HSE06 predicts that HgPtSe₃ (C2/m) has a calculated minimum direct energy gap of 1.47 eV.